DFT results

According to LDA, Y25Sb5Se18Cl2 (space group P1) (middle pair) (remark: doubtful: it includes the strain energy of another functional's geometry) has an interaction energy of the pair (negative for attraction) of -0.055 eV.
According to PBEsol, Ga2Ag2Mg2Se5I (space group Cm) (middle pair) (remark: doubtful) has an interaction energy of the pair (negative for attraction) of -0.205 eV.
According to TM, Al7Cd2GeAs8S2 (space group Cm) (distant dopant pair) (remark: doubtful: it includes the strain energy of another functional's geometry) has an interaction energy of the pair (negative for attraction) of 0.022 eV.
At the LDA level, V4O9N (space group P1) (dopants close together) (remark: doubtful: it includes the strain energy of another functional's geometry) shows an interaction energy of the pair (negative for attraction) of -0.211 eV.
According to LDA, Cr16Si2Al9 (space group Imm2) (middle pair) (remark: doubtful: it includes the strain energy of another functional's geometry) has an interaction energy of the pair (negative for attraction) of -0.170 eV.
At the PET-OMat-S (machine-learned potential) level, Ir10Pd2Sc3La6Sb9 (space group C222) (dopants close together) shows an interaction energy of the pair (negative for attraction) of -0.229 eV.
At the HSE06 level, Ga2Au2YBa7 (space group Imma) (distant dopant pair) (remark: doubtful: it includes the strain energy of another functional's geometry) shows an interaction energy of the pair (negative for attraction) of 0.218 eV.
According to r²SCAN+rVV10, W7FeB4 (space group Imma) (middle pair) (remark: doubtful: it includes the strain energy of another functional's geometry) has an interaction energy of the pair (negative for attraction) of 0.116 eV.
At the HSE06 level, Cu4Mg2Si2S2SbTe5 (space group P1) (middle pair) (remark: doubtful: it includes the strain energy of another functional's geometry) shows an interaction energy of the pair (negative for attraction) of -0.321 eV.
According to HSEsol, GaZn7Pd4La (space group Cm) (distant dopant pair) (remark: doubtful: it includes the strain energy of another functional's geometry) has an interaction energy of the pair (negative for attraction) of -0.006 eV.
According to r²SCAN+D3(BJ)-ATM, Ru4SeCl9Br2 (space group Cm) (dopants close together) (remark: doubtful: it includes the strain energy of another functional's geometry) has an interaction energy of the pair (negative for attraction) of -0.017 eV.
At the r2SCAN level, MnAl10Au2 (space group P1) (close pair) (remark: doubtful: the cells may be in different spin or electronic states, so their differences needn't come from the stated change) shows an interaction energy of the pair (negative for attraction) of -0.194 eV.
According to r²SCAN+SOC, Bi2In9Y6La3Te16 (space group P1) (distant dopant pair) (remark: doubtful: it includes the strain energy of another functional's geometry) has an interaction energy of the pair (negative for attraction) of 0.057 eV.
At the r2SCAN level, ZnBa2Si2SO6 (space group P1) (dopants close together) shows an interaction energy of the pair (negative for attraction) of 0.833 eV.
According to MACE-MPA-0 (machine-learned potential), In3GaZn8La3 (space group P1) (distant dopant pair) has an interaction energy of the pair (negative for attraction) of 0.020 eV.
At the HSE06 level, PbCu6Pt2Sr4As7 (space group Cm) (distant dopant pair) (remark: doubtful: it includes the strain energy of another functional's geometry) shows an interaction energy of the pair (negative for attraction) of 0.041 eV.